DFT results

r2SCAN with HSE06 band edges run on MgPt3O6 (Cmmm), F substituting for O (FO), chemical potentials from equilibrium with the compound's decomposition products, position 4j, (x, y, z) = (0, 0.15, 0.5) (remark: further charges may be stable) finished: formation energy at the VBM for charge state +1 = 1.71 eV, formation energy at the VBM for charge state 0 = 2.31 eV, formation energy at the VBM for charge state -1 = 2.87 eV
r2SCAN with HSE06 band edges run on ferroelectric orthorhombic hafnium dioxide, Mo substituting for Hf (MoHf) finished: E_ZPL (electron capture, initial charge +1) = 3.48 eV, reorganization energy for electron capture by the q = +1 defect = 0.93 eV, avg. phonon energy (e⁻ capture at q = +1) = 77 meV, lower-bound estimate of the Huang–Rhys parameter S for electron trapping in charge state +1 = 12.1, classical electron capture barrier for charge state +1 = 1.76 eV, luminescence band maximum for radiative capture of an electron by the defect with charge +1 = 2.56 eV
r2SCAN with HSE06 band edges run on wurtzite BeTe (P63mc), Ga on Be's site, in the growth that favours it most finished: defect formation energy at mid-gap = 1.15 eV
r2SCAN+rVV10 with HSE06 band edges run on SrCa2P2 (P-3m1), Nd substituting for Ca (NdCa) (remark: further charges may be stable) finished: unpaired electron count excluding 4f shells at charge +1 = 0.00, unpaired electron count excluding 4f shells at charge 0 = 1